MgAu6Sb (space group P4/mmm, no. 123); r2SCAN+rVV10; shear modulus μ 17 GPa